Computed values

With HSE06, on the structure from r²SCAN, of the electrons alone, at long wavelengths, we obtain for YCrO3 (space group Pnma) an optical anisotropy Δn of 0.034 and an optical index n of 2.144.